r2SCAN+rVV10 run on monoclinic Li3TaO4(001) covered by tetragonal KN3(001) finished: ideal work of separation = 0.478 J/m^2, shortest interatomic distance across the interface = 2.35 Å, interfacial dipole = -0.634 eV
r2SCAN+rVV10 run on Fm-3m Al(100) on Fm-3m Ir2P(100) finished: ideal work of separation = 6.41 J/m^2, shortest interatomic distance across the interface = 2.50 Å, work function difference (film minus the substrate) = -0.893 eV
r2SCAN+rVV10 run on monoclinic SrBi2O4(100) covered by tetragonal CdZnTe2(100) [zincblende (110)], fit 2 finished: ideal work of separation = 0.285 J/m^2, shortest interatomic distance across the interface = 2.25 Å, interfacial dipole = 1.08 eV
r2SCAN+rVV10 run on rhombohedral GeSb2Te4(0001) covered by wurtzite-stannite Cu2HgSiS4(010) finished: ideal work of separation = 0.274 J/m^2, shortest interatomic distance across the interface = 3.51 Å, interfacial dipole = 0.0687 eV